Computed values

Task: estimate the DFT-r2SCAN result for YScMnNiIr (Pmn2_1, #31).
Answer: largest local moment 3.76 μ_B, magnetisation μ_0M 0.00 T, magnitude of the spin polarization at the Fermi level 0.00 % and E(lowest non-FM order) − E(FM) -85 meV per magnetic atom

Task: estimate the DFT-r2SCAN result for VCo3Be2 (Cmcm).
Answer: mean atomic volume 9.6 A^3/atom